compound; space group; case; functional; remark; result
Ir_i in amorphous Ga₂O₃; -; charge +2, Fermi level at the gap centre, ⟨lowest-energy site⟩ averaged over the simulation cells; HSE06 on r2SCAN geometries; "not checked against measurements; a learned potential made the glass; charge or spin leaves the guest in some cells; an electronic state is unsure; the glass settled further in some cells"; solution energy referenced to the isolated Ir atom -5.52 eV
excess Mg atom in borophosphosilicate glass with B/Si = 3/14 and P/Si = 2/14; -; charge +1, Fermi level at the gap centre, ⟨lowest-energy site⟩ averaged over the simulation cells; r2SCAN; "not checked against measurements; the glass is a bond-switching model; charge or spin leaves the guest in some cells; an electronic state is unsure"; "solution energy relative to bulk Mg -0.45 eV; solution energy referenced to the isolated Mg atom -2.16 eV"
single Y atom inserted into the a-Si:H network at 10 at.% H; -; charge state 0, ground-state site in each structural model, averaged over models; r2SCAN+rVV10 on r2SCAN geometries; "not checked against measurements; a learned potential made the glass; charge or spin leaves the guest in some cells; the glass settled further in some cells"; "solution energy relative to bulk Y -1.31 eV; solution energy referenced to the isolated Y atom -5.65 eV"
Mo₃Si; Pm3̄n; interstitial Rh (Rhᵢ); RPBE on r2SCAN geometries; not checked against measurements; solution energy of Rh relative to bulk Rh 5.54 eV
WSi₂; I4/mmm; bound C–vacancy pair, with the vacancy on the W site,, C neighboring 5 Si, incl. W vacancy formation, μ_C from CH₄ with H₂ as product, μ_W from pure W; RPBE on rescaled r2SCAN geometries; "not checked against measurements; vacancy energies converge slowly with the cell's size in this crystal"; "solution energy without ZPE correction 6.98 eV; impurity solution energy after r2SCAN zero-point correction 6.45 eV"
an extra Ni atom in amorphous Y2O3; -; charge +3, Fermi level at mid-gap, mean over cells' lowest sites; r2SCAN; "not checked against measurements; a learned potential made the glass; the glass settled further in some cells"; "solution energy relative to bulk Ni 3.06 eV; solution energy referenced to the isolated Ni atom -1.53 eV"
HfB₂; P6/mmm; W replacing Hf (W_Hf); r2SCAN; "not checked against measurements; may not be converged with the cell's size"; W impurity formation energy, referenced to bulk W and bulk Hf 2.98 eV
Sn_i in amorphous Ta₂O₅; -; charge +3, Fermi level at the gap centre, ⟨lowest-energy site⟩ averaged over the simulation cells; r2SCAN+rVV10 on r2SCAN geometries; "not checked against measurements; a learned potential made the glass; the glass settled further in some cells"; "solution energy relative to bulk Sn -0.62 eV; solution energy referenced to the isolated Sn atom -4.01 eV"
VN; P-6m2; Pt on V's site, rich limits set by the pure elements or spontaneous vacancies, ignoring other compounds; PBEsol on r2SCAN geometries; not checked against measurements; "heat of solution of bulk platinum at the V-rich limit 6.08 eV; heat of solution of bulk platinum at the N-rich limit 3.32 eV"
Nb; Im3̄m; interstitial Cl (Clᵢ), lowest-energy site, Cl coordinated by 6 Nb, Cl from HCl with H₂ released; RPBE on rescaled r2SCAN geometries; not checked against measurements; "solution energy without ZPE correction 2.32 eV; impurity solution energy after r2SCAN zero-point correction 2.34 eV"
interstitial Ti solute atom in organically modified silicate glass (SiCOH) with two methyl groups to every three Si; -; charge state 0, ground-state site in each structural model, averaged over models; HSE06 on r2SCAN geometries; "not checked against measurements; the glass is a bond-switching model"; solution energy referenced to the isolated Ti atom -2.11 eV
Ti₂AlN; P6₃/mmc; Ta replacing Al (Ta_Al); optB86b-vdW on r2SCAN geometries; not checked against measurements; Ta impurity formation energy, referenced to bulk Ta and bulk Al 1.34 eV
CoSi₂; Fm3̄m; bound O–vacancy pair, with the vacancy on the Co site,, O neighboring 2 Si, incl. Co vacancy formation, μ_O from H₂O with H₂ as product, μ_Co from pure Co; RPBE on rescaled r2SCAN geometries; not checked against measurements; "solution energy without ZPE correction 2.71 eV; impurity solution energy after r2SCAN zero-point correction 2.49 eV"
MoN; Pnma; interstitial O (Oᵢ), ground-state site, kick-out geometry with O on the N site, O neighbors: 6 Mo and 4 N, matrix N shifted off-lattice, O source: H₂O, by-product: H₂; r2SCAN+rVV10 on rescaled r2SCAN geometries; "not checked against measurements; the defect's cell may have distorted, which slightly raises its energy; the lowest interstitial has a host atom off its site, which may take a high barrier to reach; in the undisturbed crystal it would dissolve less, bind to vacancies much more strongly and perhaps move faster"; "solution energy without ZPE correction 3.32 eV; impurity solution energy after r2SCAN zero-point correction 3.09 eV"
Ti₃SiC₂; P6₃/mmc; Cd replacing Si (Cd_Si); r2SCAN; not checked against measurements; Cd impurity formation energy, referenced to bulk Cd and bulk Si 1.35 eV
Mo₃Al; Pm3̄n; Na replacing Al (Na_Al), element-rich limits at μi = μi(pure element) or where a vacancy formation energy reaches zero, other compounds neglected; RPBE on r2SCAN geometries; not checked against measurements; "heat of solution of bulk sodium at the Mo-rich limit 3.67 eV; heat of solution of bulk sodium at the Al-rich limit 4.59 eV"